Computed values

r2SCAN meta-GGA run on non-crystalline In–Ga–Zn oxide with [In]:[Ga]:[Zn] = 1:3:2, Zn atom (with a share of the trapped electrons; neighbours O at 1.98, 2.04 and 2.19 Å; nearest metal Ga at 2.37 Å; 2.45 Å from the defect) at interstitial H (charge -1; as a hydroxyl; nearest metals Ga at 2.3 Å, Zn at 2.5 Å, Ga at 2.8 Å, Zn at 2.8 Å and Ga at 2.9 Å) (remark: a learned potential made the glass; metals trap two of the electrons, and in HSE06 such forms are almost never as stable as charge +1) finished: change in atomic-sphere s occupancy Δns (same atom, with the defect minus without) = 0.08
r2SCAN meta-GGA run on non-crystalline InGaZnO4 formed by cooling at 3 kelvin per picosecond, Ga atom (with a share of the trapped electrons; neighbours O at 1.83, 1.83 and 1.91 Å; nearest metal Zn at 2.57 Å; 1.46 Å from the defect) at an O vacancy (charge 0; the missing O was bonded to 2 In, 1 Ga and 1 Zn; nearest metals Ga at 1.5 Å, Zn at 1.8 Å, In at 2.0 Å, In at 2.5 Å and Zn at 3.3 Å) (remark: a learned potential made the glass) finished: change in atomic-sphere s occupancy Δns (same atom, with the defect minus without) = 0.06
r2SCAN meta-GGA run on non-crystalline In–Ga–Zn oxide with [In]:[Ga]:[Zn] = 4:2:3, In atom (with a share of the trapped electrons; neighbours O at 2.09, 2.27 and 2.37 Å; nearest metal Zn at 2.74 Å; 2.63 Å from the defect) at interstitial H (charge -1; as a hydroxyl; nearest metals Zn at 2.5 Å, Zn at 2.5 Å, In at 2.6 Å, In at 2.9 Å and In at 3.0 Å) (remark: a learned potential made the glass; it may ionize in a larger cell; metals trap two of the electrons, and in HSE06 such forms are almost never as stable as charge +1) finished: change in atomic-sphere s occupancy Δns (same atom, with the defect minus without) = 0.25
r2SCAN meta-GGA run on amorphous In-Ga-Zn oxide (In:Ga:Zn = 1:1:4), Zn atom (with a share of the trapped electrons; neighbours O at 1.91, 1.92, 1.97 and 2.17 Å; nearest metal Zn at 2.74 Å; 2.82 Å from the defect) at an O vacancy (charge 0; the missing O was bonded to 4 Zn; nearest metals Zn at 1.5 Å, Zn at 1.8 Å, Zn at 1.9 Å, Zn at 2.8 Å and Zn at 3.3 Å) (remark: a learned potential made the glass) finished: change in atomic-sphere s occupancy Δns (same atom, with the defect minus without) = 0.07
r2SCAN meta-GGA run on amorphous gallium zinc oxide with an atomic Ga:Zn ratio of 5:1, Ga atom (with a share of the trapped electrons; neighbours O at 1.94, 2.00 and 2.02 Å; nearest metal Zn at 2.40 Å; 3.71 Å from the defect) at interstitial H (charge -1; as a hydroxyl; nearest metals Ga at 2.4 Å, Ga at 2.6 Å, Ga at 2.6 Å, Ga at 2.8 Å and Zn at 2.8 Å) (remark: a learned potential made the glass; it may ionize in a larger cell; metals trap two of the electrons, and in HSE06 such forms are almost never as stable as charge +1; includes a lasting rearrangement of the glass) finished: change in atomic-sphere s occupancy Δns (same atom, with the defect minus without) = 0.22
r2SCAN meta-GGA run on non-crystalline In–Ga–Zn oxide with [In]:[Ga]:[Zn] = 4:1:1, In atom (with a share of the trapped electrons; neighbours O at 2.10, 2.15, 2.18 and 2.33 Å; nearest metal In at 3.04 Å; 5.82 Å from the defect) at interstitial H (charge -1; as a hydroxyl; nearest metals Ga at 2.4 Å, In at 2.6 Å, In at 2.7 Å, In at 2.8 Å and In at 3.2 Å) (remark: a learned potential made the glass; metals trap two of the electrons, and in HSE06 such forms are almost never as stable as charge +1; includes a lasting rearrangement of the glass) finished: change in atomic-sphere s occupancy Δns (same atom, with the defect minus without) = 0.07
r2SCAN meta-GGA run on Ga2O3 (amorphous), Ga atom (with a share of the trapped electrons; neighbours O at 1.87, 1.91 and 1.95 Å; nearest metal Ga at 2.52 Å; 1.26 Å from the defect) at an O vacancy (charge 0; the missing O was bonded to 3 Ga; nearest metals Ga at 1.3 Å, Ga at 1.7 Å, Ga at 2.4 Å, Ga at 3.3 Å and Ga at 3.7 Å) (remark: a learned potential made the glass) finished: change in atomic-sphere s occupancy Δns (same atom, with the defect minus without) = 0.16
r2SCAN meta-GGA run on amorphous In-Ga-Zn oxide (In:Ga:Zn = 3:1:1), Zn atom (with a share of the trapped electrons; neighbours O at 1.97, 1.98 and 2.12 Å; nearest metal Ga at 2.33 Å; 3.91 Å from the defect) at interstitial H (charge -1; as a hydroxyl; nearest metals In at 2.6 Å, In at 2.6 Å, In at 3.2 Å, Ga at 3.3 Å and Zn at 3.7 Å) (remark: a learned potential made the glass; metals trap two of the electrons, and in HSE06 such forms are almost never as stable as charge +1) finished: change in atomic-sphere s occupancy Δns (same atom, with the defect minus without) = 0.08
r2SCAN meta-GGA run on non-crystalline In–Ga–Zn oxide with [In]:[Ga]:[Zn] = 1:4:1, Ga atom (with a share of the trapped electrons; neighbours O at 1.94, 2.01, 2.06 and 2.10 Å; nearest metal Ga at 2.44 Å; 1.48 Å from the defect) at an O vacancy holding one H (charge -1; as H on metal; the missing O was bonded to 3 Ga; nearest metals Ga at 1.5 Å, Ga at 1.6 Å, Ga at 2.1 Å, Ga at 2.7 Å and Ga at 3.4 Å) (remark: a learned potential made the glass; metals trap two of the electrons, and in HSE06 such forms are almost never as stable as charge +1) finished: change in atomic-sphere s occupancy Δns (same atom, with the defect minus without) = 0.13
r2SCAN meta-GGA run on non-crystalline In–Ga–Zn oxide with [In]:[Ga]:[Zn] = 2:3:1, In atom (with a share of the trapped electrons; neighbours O at 2.16, 2.17, 2.23 and 2.27 Å; nearest metal Ga at 2.75 Å; 1.75 Å from the defect) at an O vacancy (charge 0; the missing O was bonded to 2 In, 1 Ga and 1 Zn; nearest metals Ga at 1.6 Å, In at 1.7 Å, Zn at 2.1 Å, In at 2.5 Å and In at 3.5 Å) (remark: a learned potential made the glass) finished: change in atomic-sphere s occupancy Δns (same atom, with the defect minus without) = 0.11
r2SCAN meta-GGA run on non-crystalline In–Ga–Zn oxide with [In]:[Ga]:[Zn] = 3:1:2, In atom (with a share of the trapped electrons; neighbours O at 2.13, 2.14 and 2.26 Å; nearest metal Zn at 2.57 Å; 2.4 Å from the defect) at interstitial H (charge -1; as a hydroxyl; nearest metals In at 2.4 Å, In at 2.5 Å, Ga at 2.6 Å, Zn at 2.7 Å and Zn at 2.8 Å) (remark: a learned potential made the glass; metals trap two of the electrons, and in HSE06 such forms are almost never as stable as charge +1) finished: change in atomic-sphere s occupancy Δns (same atom, with the defect minus without) = 0.17
r2SCAN meta-GGA run on amorphous In-Ga-Zn oxide (In:Ga:Zn = 2:2:1), In atom (with a share of the trapped electrons; neighbours O at 2.14, 2.17 and 2.20 Å; nearest metal Ga at 2.71 Å; 5.78 Å from the defect) at interstitial H (charge -1; as a hydroxyl; nearest metals Zn at 2.5 Å, In at 2.7 Å, Zn at 2.7 Å, In at 3.0 Å and Ga at 3.1 Å) (remark: a learned potential made the glass; metals trap two of the electrons, and in HSE06 such forms are almost never as stable as charge +1) finished: change in atomic-sphere s occupancy Δns (same atom, with the defect minus without) = 0.16
r2SCAN meta-GGA run on amorphous In2O3, In atom (with a share of the trapped electrons; neighbours O at 2.07, 2.11 and 2.16 Å; nearest metal In at 2.80 Å; 1.76 Å from the defect) at an O vacancy (charge 0; the missing O was bonded to 4 In; nearest metals In at 1.8 Å, In at 2.0 Å, In at 2.6 Å, In at 3.0 Å and In at 3.7 Å) (remark: a learned potential made the glass; it may ionize in a larger cell) finished: change in atomic-sphere s occupancy Δns (same atom, with the defect minus without) = 0.11
r2SCAN meta-GGA run on non-crystalline In–Ga–Zn oxide with [In]:[Ga]:[Zn] = 5:1:6, In atom (with a share of the trapped electrons; neighbours O at 2.11, 2.13, 2.16 and 2.65 Å; nearest metal In at 2.78 Å; 4.52 Å from the defect) at interstitial H (charge -1; as a hydroxyl; nearest metals Zn at 2.4 Å, In at 2.6 Å, In at 2.8 Å, In at 2.9 Å and In at 3.1 Å) (remark: a learned potential made the glass; metals trap two of the electrons, and in HSE06 such forms are almost never as stable as charge +1; includes a lasting rearrangement of the glass) finished: change in atomic-sphere s occupancy Δns (same atom, with the defect minus without) = 0.07
r2SCAN meta-GGA run on amorphous In-Ga-Zn oxide (In:Ga:Zn = 10:1:1), In atom (with a share of the trapped electrons; neighbours O at 2.17, 2.19, 2.20 and 2.39 Å; nearest metal In at 2.97 Å; 1.95 Å from the defect) at an O vacancy holding one H (charge -1; as H on metal; the missing O was bonded to 3 In and 1 Zn; nearest metals In at 1.7 Å, In at 2.0 Å, In at 2.3 Å, In at 3.5 Å and In at 3.9 Å) (remark: a learned potential made the glass; it may ionize in a larger cell; metals trap two of the electrons, and in HSE06 such forms are almost never as stable as charge +1) finished: change in atomic-sphere s occupancy Δns (same atom, with the defect minus without) = 0.15
r2SCAN meta-GGA run on amorphous indium gallium oxide with an atomic In:Ga ratio of 1:1, In atom (with a share of the trapped electrons; neighbours O at 2.16, 2.18, 2.23 and 2.32 Å; nearest metal In at 2.94 Å; 2.05 Å from the defect) at an O vacancy (charge 0; the missing O was bonded to 4 In; nearest metals In at 1.7 Å, In at 2.1 Å, In at 2.5 Å, In at 2.6 Å and Ga at 3.8 Å) (remark: a learned potential made the glass; includes a lasting rearrangement of the glass) finished: change in atomic-sphere s occupancy Δns (same atom, with the defect minus without) = 0.11